First-principles data

- (001)-oriented Lu2Cu2O5 surface [Pna21], half a plane of O termination above Cu, from the bulk band edges: DFT-r2SCAN ionization potential (IP) 6.0 eV
- (001)-oriented BaCu2O2 surface [I41/amd], half a plane of Ba termination above O, from the bulk band edges: DFT-r2SCAN ionization potential (IP) 3.2 eV